Within PBE0-D3(BJ), the gas-phase reaction ZnCl2 + NH3 → ZnCl(NH2) + HCl (remark: not checked against measurements) is found to have a molar enthalpy of reaction, Δ_rH_m, at 298 K of 104.2 kJ mol⁻¹ and a reaction entropy change at 298 K, 1 bar of 15 J/(mol K).

Within optB88-vdW//rev-vdW-DF2, the splitting of adsorbed BHN(C(CH3)(NCH3))(CH3) into surface-bound BH and N,N'-dimethylacetamidinate fragments on the (111) face of iridium (Me-amd: N,N'-dimethylacetamidinate) (remark: the same calculation in rev-vdW-DF2 missed its lab check) is found to have an activation barrier relative to the adsorbed reactant of 0.43 eV.

Within PBE0-D3(BJ)//ωB97X-D3(BJ), the gas-phase reaction Ru(chd)(CO)2 + SiF(OH)(OSiH3)2 → RuH(OSiF(OSiH3)2)(chd)(CO)2 (second reactant: a molecular model of a silanol beside a fluoride; surface modeled: silica; chd: 1,3-cyclohexadiene) (remark: not checked against measurements; the path may end in a higher isomer of the product) is found to have a H(products) − H(reactants) at 298 K of -29.3 kJ mol⁻¹.

FE o-phase ZrO2 (Pca2_1) containing clusters of adjacent substitutional Y atoms (12.5% of cations) and compensating O vacancies (3.12% of O sites) (mechanically free, Zr28Y4O62 cell, lowest of the unconstrained pathways found for reversing the polarization of 32 formula units) was studied in r²SCAN+rVV10 (remark: the polar phase is strongly distorted), where its V/N_cation at the transition state equals 34.44 Å^3 and its calculated bandgap (at the transition state) equals 3.90 eV.

Within HSE, O2 as a molecular interstitial in a low-density model of amorphous InGaZnO4 at 5.53 g/cm³ (Fermi level at the CBM, referenced to gas-phase O2) (remark: a learned potential made the glass; not checked against measurements, and a related check on crystals missed; without dispersion) is found to have a standard deviation among sites neighboring voids of the formation energy of the defect with charge 0 of 0.34 eV, a standard deviation among sites neighboring voids of the formation energy of the defect with charge -1 of 0.32 eV and a standard deviation among sites neighboring voids of the formation energy of the defect with charge -2 of 0.41 eV.

Within PBEsol ΔSCF on r²SCAN+rVV10 geometries, a Ti atom (bonded to 4 F, and to 3 O of the surface) of intact adsorbed TiF4 on amorphous Al2O3 with 7.2 OH groups/nm² (θ = 0.90 nm⁻²) (remark: not checked against measurements; one small patch, and a learned potential made the glass; the surface is metastable, as it has a lower form; partly dissociated, with a bond stretched by over 18%; a bond of the surface opens; less sure, as electrons probably drifted into a level that the hole pulls down; less sure for a transition metal in a compound) is found to have a ΔE_B(Ti 2p3/2) relative to Ti bound to 4 F in TiF4(g) of -3.34 eV.

a single gas-phase pair of neutral Zr and Pt atoms (lowest state found, E(AB) − E(A) − E(B)) was studied in scalar-relativistic Hartree-Fock (remark: not checked against measurements), where its potential energy of interaction with the atoms 0.35 Å apart equals 10507.0 eV, its potential energy of interaction with the atoms 0.4 Å apart equals 7228.6 eV, its potential energy of interaction with the atoms 0.45 Å apart equals 5058.2 eV, its potential energy of interaction with the atoms 0.5 Å apart equals 3580.1 eV, its potential energy of interaction with the atoms 0.6 Å apart equals 1928.0 eV and its potential energy of interaction with the atoms 0.7 Å apart equals 1117.2 eV.

the reaction of HF with Ge(OH)2F–SiH3 (model compound for SiGe) that cleaves the Ge–Si linkage in aqueous solution (3 additional explicit water molecules, 1 M etchant, associative mechanism) was studied in B3LYP-D4/C-PCM (remark: this method missed its lab check; ωB97M-V's barriers for Ge and SiGe are far above those from measured etch rates), where its Gibbs energy change at 25 °C on going from the structure at the foot of the ωB97M-V barrier to the one at its top equals 201.9 kJ mol⁻¹.